Calculated properties

With HSE06, we obtain for the fluorine-yttrium pair (F_O–Y_Zr) in baddeleyite (ZrO₂) (charge -1, spin 1/2, on the O site with 3 Zr at a mean 2.09 Å, about C1 symmetry, nucleus: Zr with 7 O at 2.05 to 2.30 Å, 3.31 Å from the atom with the most spin) (remark: hardly checked against measurements for such a metal; the orbital term is left out, and may be large; the isotropic part lacks core polarization) a b(⁹¹Zr) (axial hf coupling, A∥ = a + 2b) of -1.81 MHz.